P-4m2 InGaSb2(100) [zincblende (110)] on F-43m SiGe(110) | r2SCAN+rVV10 | work of separation 1.41 J/m² | shortest distance across 2.38 Å | interface dipole -0.54 eV
β-Mo2N (101)/monoclinic ScAl3N4 (010) [wurtzite (11-20)] | r2SCAN+rVV10 (remark: this method failed a lab check: work of separation) | work of separation 3.00 J/m²
K (110) on a Ta-terminated CuAl2-type Ta2B (001) substrate | r2SCAN+rVV10 | work of separation 1.26 J/m² | work of adhesion (at most twice the metal's surface energy) 0.26 J/m² | contact angle 0 degrees | spacing 3.21 Å
R-3c AlF3(01-12) on Cmc21 Ge2ON2(010) | r2SCAN+rVV10 | work of separation 1.46 J/m² | shortest distance across 1.79 Å | interface dipole 2.08 eV
cubic Li2S (110)/tetragonal CsAgO (110) | r2SCAN+rVV10 | work of separation 0.46 J/m² | shortest distance across 1.92 Å | interface dipole 3.14 eV
Co (0001) on a wolframite-type MgWO4 (010) substrate | r2SCAN+rVV10 (remark: this method failed a lab check: a work of adhesion's change between two substrates) | work of separation 0.80 J/m² | work of adhesion (at most twice the metal's surface energy) 0.80 J/m² | contact angle 133 degrees
TiN (001) on an orthorhombic perovskite-type CaTiO3 (001) substrate | r2SCAN+rVV10 (remark: this method failed a lab check: a work of adhesion's change between two substrates) | work of separation 1.47 J/m² | work of adhesion (at most twice the metal's surface energy) 1.47 J/m² | contact angle 100 degrees
Ba(110) on TaB(101) (CrB structure) | r2SCAN+rVV10 | work of separation 1.70 J/m² | work of adhesion (at most twice the metal's surface energy) 0.80 J/m² | contact angle 0 degrees | spacing 2.47 Å
tetragonal HgCdTe2 (001) [zincblende (100)]/cubic Ge (100) | r2SCAN+rVV10 | work of separation 0.78 J/m² | shortest distance across 2.53 Å | interface dipole -0.20 eV
cubic V3Sb (100)/cubic SrPd2 (100) | r2SCAN+rVV10 | work of separation 2.78 J/m² | shortest distance across 2.32 Å | contact potential -0.31 eV
orthorhombic Rb2PtS2 (001)/orthorhombic GeAsSe (001) | r2SCAN+rVV10 | work of separation 0.38 J/m² | shortest distance across 3.48 Å | interface dipole -2.34 eV
cubic ZrRh3 (100)/orthorhombic Sb2Se3 (100) | r2SCAN+rVV10 (remark: this method failed a lab check: work of separation) | work of separation 2.84 J/m²